DFT results

Mg2HgZn2Se5 [I-4m2] by hybrid DFT (HSE06) -> calculated band gap 1.92 eV
AgZnInTe₃ [Cm, monoclinic] by Boltzmann equation in r²SCAN -> share of the lattice thermal conductivity that is tunnelling between modes at 300 K by the Boltzmann equation in r2SCAN 2.40 %, ratio of the best direction's lattice thermal conductivity to the worst's at 300 K by the Boltzmann equation in r2SCAN 1.24, lattice thermal conductivity in its worst direction at 300 K by the Boltzmann equation in r2SCAN 2.31 W/(m K), mean width of the phonons, as a share of their frequency, at 300 K by the Boltzmann equation in r2SCAN 2.65 %, mean lattice thermal conductivity at 300 K by the Boltzmann equation in r2SCAN 2.57 W/(m K)
olivine-type Mn₂SiS₄ by hybrid DFT (HSE06) -> calculated band gap 2.52 eV
cubic perovskite RbZnF₃ [Pm-3m, cubic] by hybrid DFT (HSE06) -> calculated band gap 6.36 eV